When Ge3Si2O(PO4)6 [P-31c] is calculated with r²SCAN shifted to the HSE06 gap, the E_onset (direct absorption, α = 1/μm) is 7.31 eV, the calculated offset of the absorption onset above the band gap is 0.69 eV, the E_onset (direct absorption, α = 10/μm) is 7.85 eV, the α at 589 nm (direct transitions only) is 0.00 per μm and the ideal solar cell efficiency for a 0.5 μm thick absorber with direct absorption only is 0.0 %.